Computed values

Calculations on the surface reaction CH(a) → C(a) + H(a) on the Ru(0001) facet with r²SCAN+rVV10//rev-vdW-DF2 (remark: the same calculation in rev-vdW-DF2 missed its lab check) yield a barrier height from the adsorbed reactant to the transition state of 0.82 eV.